First-principles data

Crystal	Symmetry	Case	Functional	Result
CuNbS3	Pnma	V on Nb's site	r2SCAN with HSE06 band edges	number of unpaired electrons (q = 0) 0.00; number of unpaired electrons (q = -1) 1
VO	Pmmn	(121) surface, ending in VO over VO	r2SCAN+U	outward relaxation of surface V atoms relative to the slab center -0.14 Å; outward relaxation of surface O atoms relative to the slab center -0.10 Å
Ca2Al2Hf2O9	Pbcn	niobium at the hafnium position	r2SCAN with HSE06 band edges	number of unpaired electrons (q = +1) 0.00; number of unpaired electrons (q = 0) 1; number of unpaired electrons (q = -1) 2; number of unpaired electrons (q = -2) 3
ZnInGaO4	R3m	scandium at the gallium position, in the growth limit that most favours this defect	r2SCAN with HSE06 band edges	E_form (E_F at midgap) 0.42 eV
ordered Mg0.8Cd0.2S	I-4m2	antisite cadmium on the sulfur sublattice, crystallographic site 4f, (x, y, z) = (0, 0.5, 0.05)	HSE	(+3/+2) triple donor level above the valence band 0.25 eV; (+3/+2) triple donor level below the conduction band 3.49 eV; (+2/+1) double donor level above the valence band 2.25 eV; (+2/+1) double donor level below the conduction band 1.49 eV; (+1/0) donor level above the valence band 2.51 eV; (+1/0) donor level below the conduction band 1.23 eV
AgCd2GaO4	I-42m	(110) surface plane, AgGaO2-terminated, with O beneath and, on the other side, O-terminated, with 2 Cd beneath	r²SCAN	mean E_surf 1.04 J/m²; average tensile surface stress (τ_11 + τ_22)/2 -0.2 N/m
perovskite YGaO3	-	oxygen vacancy diffusion, ion charge: -2, path: the easiest	r2SCAN on a learned potential's paths	diffusion energy barrier 0.61 eV
In(SeO3)(OH)	P-1	(010) surface plane, terminated by 2 O, with Se beneath, from the bulk band edges	r²SCAN	E_vac − E_CBM 3.02 eV
ordered Sc0.5Al0.5N	Pmc21	nitrogen self-interstitial	r2SCAN with HSE06 band edges	(-1/-3) transition level above the valence band 3.60 eV; (-1/-3) transition level below the conduction band 0.63 eV
ScAlTe3	Ama2	(010) surface plane, Te-terminated, with Te and Al beneath, from the bulk band edges	r2SCAN+rVV10	E_vac − E_CBM 4.42 eV
Mg2VRh5B2	P4/mbm	(110) surface, ending in half a plane of Rh over B	r²SCAN	electron work function 4.35 eV
ScVO4	Cmcm	hydrogen interstitial, in the growth limit that most favours this defect	r2SCAN with HSE06 band edges	E_form (E_F at midgap) -0.13 eV
Sc2GeO5	C2/c	(001) surface plane, GeO-terminated, with Sc beneath, from the bulk band edges	HSE	E_vac − E_CBM 1.10 eV
Li4Ta3NbO12	R3	W on Nb's site	r2SCAN with HSE06 band edges	number of unpaired electrons (q = +1) 0.00; number of unpaired electrons (q = 0) 1; number of unpaired electrons (q = -1) 2
ordered CdSe0.75S0.25	Pmn21	antisite selenium on the sulfur sublattice, in the growth limit that most favours this defect	r2SCAN+rVV10 with HSE06 band edges	formation energy in the 0 charge state with the Fermi level at the valence band maximum -0.03 eV
Y3MnGaS7	P63	(11-20) surface plane, Y-terminated, with YS2 beneath, from the bulk band edges	r²SCAN	ionization potential 4.12 eV